crystal, system, theory, deformation energy of the substrate [eV], deformation energy of the adsorbate [eV], adsorbate-surface interaction energy E_int at the adsorbed geometry [eV], non-local van der Waals contribution to the adsorption energy [eV]
"SiMe3F adsorbed on Si(100)-(2×1), with one OH and one H on each dimer, and every OH on the same side of the row", "non-dissociative adsorption, θ = 0.85 nm⁻²", r²SCAN+rVV10, 0.07, 0.02, -0.53, -0.25